We ran r2SCAN+rVV10 on a (001)-oriented ordered Be2PBr0.5Cl0.5 surface (space group I-42m, No. 121) and found that its surface formation energy is 0.38 J/m².
We ran r2SCAN+rVV10 on a (123)-oriented Cu2BeSnTe4 surface (space group I-4, No. 82) (remark: may be polar) and found that its surface formation energy is 0.56 J/m².